Simulation summary

crystal & space group & method & calculated band gap [eV] \\
\hline
lanthanum palladium platinum germanide (La$_3$PdPtGe$_2$) & C2/c, no. 15 & OFR2 & 0.0 \\